Computed values

crystal & symmetry & case & method & remark & result \\
\hline
TaPt2Ni & Pmmn & (100) surface, 11.0 Å film & r²SCAN & - & mean nearest-neighbour (NN) spacing 2.628 Å; z$_{max}$ − z$_{min}$ of the slab's atomic positions 8.892 Å; shortest interatomic distance 2.576 Å \\
SnZn$_{5}$Sc$_{6}$ & Cmmm & (010) facet, 21.3 Å film & r2SCAN+rVV10 & - & vacuum work function 3.86 eV \\
Al$_{4}$GaP$_{4}$As & Cm & (010) facet, 7.8 Å film & GGA-PBEsol & - & computed energy band gap 1.20 eV \\
Ga$_{4}$RuFe$_{3}$In$_{4}$ & Imm2 & - & GGA-PBEsol & doubtful: the cell and its end members may not have kept one structure & excess enthalpy over a mechanical mixture of Cmcm InRuGa and Cmcm InFeGa 30.48 meV atom⁻¹ \\